MgSc3Pt2 [P4/mmm] by SevenNet-0 (machine-learned potential) (remark: doubtful: it relaxed to a cell whose proportions differ from the given one's by over 8%) → Hill shear modulus 16.70 GPa, isotropic Young's modulus in the Voigt–Reuss–Hill (VRH) scheme 46.56 GPa, second-order elastic constant C11 92.14 GPa, second-order elastic constant C12 66.14 GPa, second-order elastic constant C13 66.36 GPa, second-order elastic constant C33 78.32 GPa